Calculated properties

DFT (r2SCAN) run on CoCu6Ga3 [P4/mmm], (110) slab finished: surface formation energy = 1.20 J/m2
DFT (r2SCAN) run on HfAl4C4 [P63mc], (10-10) slab finished: surface formation energy = 1.75 J/m2